Within r2SCAN, an ordered alloy formed by replacing 1 out of every 16 W atoms with S in tungsten (Im-3m, cubic) (charge-neutral W15S cell with P4mm symmetry, under [100] uniaxial tensile stress, remaining stresses zero) (remark: the cell distorts with no load, and only one orientation of that was followed) is found to have a true stress σ at a tensile strain of 11.2% of 23.3 GPa, a true stress σ at a tensile strain of 12.5% of 23.0 GPa, a true stress σ at a tensile strain of 15% of 23.0 GPa, a true stress σ at a tensile strain of 17.5% of 23.0 GPa and a true stress σ at a tensile strain of 20% of 22.1 GPa.